Computed values

harmonic transition-state theory on optB88-vdW//rev-vdW-DF2 predicts that the surface reaction CH₃O* → CH₃* + O* over η2-CuAl(001) (Al/Cu termination, b < c < a setting) (remark: the same calculation in rev-vdW-DF2 missed its lab check on barriers) has a base-10 logarithm of the forward reaction rate constant in s⁻¹ at 200 °C of -0.3, a base-10 logarithm of the forward reaction rate constant in s⁻¹ at 300 °C of 2.4, a base-10 logarithm of the forward reaction rate constant in s⁻¹ at 400 °C of 4.2 and a common logarithm of the rate constant of the back reaction in s⁻¹ per site, at 300 °C and unit coverages of -7.7.